Rh(EtCp)(CO)2 adsorbed on Rh(111) precovered with 7.6 CO per nm², 1.57 nm² cell by rev-vdW-DF2 (remark: this method missed its lab check on clean surfaces; it may split as it lands) -> change in adsorption energy from the clean surface (positive if weaker) 0.43 eV
AlH(CH3)2* → Al(CH3)2* + H* on Al/Ni-terminated NiAl(110) with 3.7 (Cp) per nm² already adsorbed, lateral cell area: 1.64 nm² by optB88-vdW//rev-vdW-DF2 (remark: this method puts whole depositions too far uphill; the layer rearranges into a higher form than its reference, and a lower one may exist; an adsorbed state may be short-lived) -> reaction energy (each species adsorbed separately) 0.15 eV
gaseous GeCl3(hfac), name: trichloro(hexafluoroacetylacetonato)germane by ωB97X-D3(BJ) -> zero-point energy 1.976 eV
amorphous Ni72Al18O10 (a-Ni72Al18O10), melt-quench structure, FM start, frozen ions, spin-up and spin-down conductivities added by LDA + Kubo-Greenwood on PBEsol geometries (remark: the same calculation in PBEsol missed its lab check on glasses; spin mixing could raise it; its elements have begun to separate, so it may depend on the cell's size; a learned potential made the glass) -> residual resistivity 110 μΩ cm
C-substituted rutile TiO2 (1 C_Ti per 16-f.u. cell), σij = 0, space group Cm by DFT-PBEsol (remark: not checked against measurements) -> lowest zone-center optical phonon (48-atom cell, no LO-TO splitting) 33 cm-1, highest zone-center optical phonon (48-atom cell, no LO-TO splitting) 1391 cm-1
Ir/Nb(100) (single adatom) by DFT-PBEsol (remark: the same calculation in r2SCAN+rVV10 missed its lab check on barriers) -> hopping diffusion barrier in the easiest direction 2.091 eV, barrier for exchange with a surface atom 1.405 eV
Ce-doped tetragonal HfO2 (P42/nmc) with 12.5% of the cation sites substituted, εxx = εyy = -2% referred to the polar phase's (111) plane, this phase's own lowest-energy orientation, one SQS realization, Hf28Ce4O64 by DFT (LDA) (remark: the same calculation in r2SCAN+rVV10 missed its lab check; the tetragonal cell is distorted, and is tetragonal only on average) -> energy relative to the polar Pca21 film 18.5 meV per formula unit
MgO, V(O)-B(Mg) complex, charge 0, spin 1/2, about Cs symmetry, nucleus: Mg with 5 O at 2.05 to 2.13 Å and 1 B at 2.48 Å, 2.48 Å from the atom with the most spin, mean of 2 alike by DD-PBE0 on HSE06 geometries (remark: the isotropic part lacks core polarization) -> isotropic ²⁵Mg hyperfine coupling a -9.58 MHz, axial ²⁵Mg hyperfine coupling b (A∥ = a + 2b) -0.93 MHz
shorted capacitor of polar (Pca21) Hf0.5Zr0.5O2 (001) on Ti-ended TiN(111) and under Pd(111), 8 cation planes thick, ordered alloy, rock-salt TiN and fcc Pd strained to fit the film, abrupt single-domain model, polarization counted from cubic fluorite, at the bottom electrode by PBEsol on r2SCAN+rVV10 geometries (remark: the same calculation in r2SCAN+rVV10 missed its lab check; the top electrode is strained by up to 5.4%; includes any change in the interface's bonding) -> change in the electron barrier on polarization switching (pointing away from the electrode minus toward it) 0.67 eV
amorphous InGaZnO4, In atom (with a share of the trapped electrons; neighbours O at 2.16, 2.17, 2.22, 2.26 and 2.30 Å; nearest metal In at 3.03 Å; 1.9 Å from the defect) at an O vacancy with one H 2.4 Å away (charge -1; as H on metal; the missing O was bonded to 3 In and 1 Ga; the metals nearest to the vacant site are Ga at 1.4 Å, In at 1.9 Å, In at 2.1 Å, In at 2.5 Å and Ga at 3.4 Å) by HSE06 on r2SCAN geometries (remark: such values missed their lab check, which had only other elements; a learned potential made the glass; it may ionize in a larger cell; metals trap two of the electrons, and in HSE06 such forms are almost never as stable as charge +1; the sign means little, as η is near 1) -> quadrupole coupling C_Q of ¹¹⁵In 83 MHz, field-gradient asymmetry η 0.99
In-Zn-O in the amorphous phase (In:Zn at. ratio 5:1), O atom (bonded to 3 In; 3.59 Å from the defect) at interstitial H (charge +1; as a hydroxyl; nearest metals Zn at 2.5 Å, Zn at 2.5 Å, In at 2.7 Å, In at 2.7 Å and In at 2.8 Å) by LAK on r2SCAN geometries (remark: such values missed their lab check; a learned potential made the glass) -> quadrupole coupling C_Q of ¹⁷O 4.77 MHz
V_O near the HfO2/Si(001) interface, 1.1 Å into the amorphous HfO2 from interface 1, the upper (001) face of Si against HfO2, total charge 0, reaction: the O vacancy + H2 → 2 H on its cations by r2SCAN+rVV10 (remark: one path at one site in one model; the bonds that change differ from those named; the reactants have a lower arrangement; not checked against measurements) -> reaction energy (final less initial state) -0.47 eV
N in-diffusion at Al-terminated Al3Ta(110), 3 N adatoms per cell (4.3 per nm²), the least tightly bound one going from its lowest-energy absorbed state up to 2.15 Å deep to the lowest-energy one 2.15–5 Å deep, the rest staying on the surface by r2SCAN+rVV10 + harmonic transition-state theory on rescaled rev-vdW-DF2 geometries and vibrations (remark: not checked against measurements) -> log10 of the rate constant in s⁻¹ (200 °C) -6.3, log10 of the rate constant in s⁻¹ (300 °C) -2.9, log10 of the rate constant in s⁻¹ (400 °C) -0.5
polar o-ZrO2 with 6.25% of the cations replaced by Lu and 1.56% of the O sites left vacant as compensation, ε = 0% (biaxial), (001) film, Zr30Lu2O63 SQS supercell, uniform P reversal, oxygen moving across the cation planes via a Pbcm structure by r2SCAN+rVV10 -> volume per cation site (at the transition state) 33.32 Å³, theoretical band gap (at the transition state) 3.5 eV
thermal ALD of Cu on Cu(111) from Cu(hfac)2, then O2, then NH3, doses: 10 Pa for 2 s then 100 Pa for 10 s then 100 Pa for 10 s, with 5 s purges, hfac: hexafluoroacetylacetonate by a mean-field microkinetic model on rev-vdW-DF2 (worse than guessing on published processes) (remark: this model missed its lab check; the precursor already loosens a ligand as it lands; the model has no sink for the precursor's carbon, so any that stays limits growth; no sign that the precursor is stable; saturation is unsure, as dense layers rebuild the surface; the precursor may go on decomposing, so the real window may end far lower; the film may be impure) -> highest temperature of the ALD window (scanned from 50 to 400 °C) 400 °C
the aqueous equilibrium [Ge(OH)6]²⁻ + C2H6O2 ⇌ [Ge(C2H4O2)(OH)4]²⁻ + 2 H2O, ligand, in any protonation state: ethylene glycol by ωB97M-V/C-PCM//B3LYP-D4 with no outer waters (remark: not checked against measurements, and ωB97M-V/SMD's mean absolute error on binding constants is 9.3 log units) -> log10 of the equilibrium constant at 25 °C 3.8
wurtzite AlN (P63mc), B on Al's site next to Mg on Al's site, charge -1, atom: B with 4 N at 1.59 to 1.73 Å, part of the defect by PBEsol ΔSCF on r2SCAN geometries (remark: such values missed their lab check, which had only other elements) -> core-level B 1s binding-energy shift (relative to B on Al's site at charge 0) -0.60 eV
amorphous multicomponent oxide with In, Ga and Zn cations in a mole ratio of 1:3:6, Zn atom (bonded to 4 O; 3.99 Å from the defect) at interstitial H (charge +1; as a hydroxyl; nearest metals Ga at 2.4 Å, Ga at 2.5 Å, Zn at 2.6 Å, Zn at 2.7 Å and Ga at 2.9 Å) by HSE06 on r2SCAN geometries (remark: such values missed their lab check; a learned potential made the glass) -> quadrupole coupling C_Q of ⁶⁷Zn -23.5 MHz
dissociation step *cyclo[CH(SiCl3)CHCHCHCH] → *C5H5 + *SiCl3 on HfSi(210) (Si-terminated, axes b < c < a) by rev-vdW-DF2 -> Si-C distance in the transition state (breaking bond) 2.24 Å, magnitude of the transition state's imaginary frequency (rigid slab) 163 cm-1, net Bader charge on the adsorbate in the transition state -1.02 e, zero-point correction to the forward barrier -0.02 eV
gaseous Co(acac)2, name: bis(acetylacetonato)cobalt by G0W0@ωB97X-D3(BJ)//ωB97X-D3(BJ) (remark: not checked against measurements) -> binding energy of occupied level 1 (counted from the highest, with levels of like energy grouped) 8.5 eV, binding energy of occupied level 2 (counted from the highest, with levels of like energy grouped) 8.7 eV, binding energy of occupied level 3 (counted from the highest, with levels of like energy grouped) 8.7 eV, binding energy of occupied level 4 (counted from the highest, with levels of like energy grouped) 9.0 eV, binding energy of occupied level 5 (counted from the highest, with levels of like energy grouped) 9.3 eV, binding energy of occupied level 6 (counted from the highest, with levels of like energy grouped) 10.1 eV
TiO2 (amorphous), reaction Ti-O + H2S → Ti-SH + H-O of one molecule with one Ti-O bond, one typical bond, r = 2.17 Å, θ(Ti–O–Ti) = 102°/112° to it, nearest neighbors of attacked Ti: 6 O, of leaving O: 3 Ti by r2SCAN+rVV10 (remark: a learned potential made the glass; other bonds change too; includes a lasting rearrangement of the glass) -> zero-point correction to the energy of the molecule beside the bond before it reacts (relative to the free gas and the empty glass) 0.17 eV
the gas-phase addition OsO4 + H2S → OsO3(OH)(SH) by ωB97X-D3(BJ) -> reaction entropy at 298 K and 1 bar -132.0 J/(mol K), zero-point contribution to the reaction enthalpy 15.5 kJ/mol
a free-standing (100) film of 6 cation layers cut from polar orthorhombic (Pca21) HfO2, polar axis c, 1×2 cell, bare, doped with 1 N for O and 1 F for O per 51 Å² cell, dopants in the second cation layer by r2SCAN+rVV10 (remark: not checked against measurements; the doped film is only metastable) -> mean change on doping in the bond vectors of cation layer 1 (counted from the face near the dopants) 0.09 Å, mean change on doping in the bond vectors of cation layer 2 (counted from the face near the dopants) 0.10 Å, mean change on doping in the bond vectors of cation layer 3 (counted from the face near the dopants) 0.06 Å, mean change on doping in the bond vectors of cation layer 4 (counted from the face near the dopants) 0.02 Å, mean change on doping in the bond vectors of cation layer 5 (counted from the face near the dopants) 0.01 Å, mean change on doping in the bond vectors of cation layer 6 (counted from the face near the dopants) 0.00 Å
V_O near the a-La2O3/a-HfO2 interface, 0.5 Å deep in a-La2O3 from interface 1, bonded to 1 Hf and 3 La, for EF at the valence band edge of a-La2O3 and O2 molecules as the reservoir by DFT-HSE06 (remark: one site in one model; not checked against measurements) -> formation energy (charge +1) 2.73 eV, formation energy (charge 0) 6.41 eV, formation energy (charge -1) 10.69 eV, formation energy (charge -2) 15.25 eV